Hf3S5Te (P31m), Te_S^{0} defect (site 1 of 2), 27-atom host supercell, chemical potentials taken from the elemental phases by rVV10 → defect formation enthalpy ΔHf 1.58 eV
UCu2As2 (P-3m1), (11-20) slab, film thickness 8.0 Å by DFT-PBEsol → E_vac − EF 3.91 eV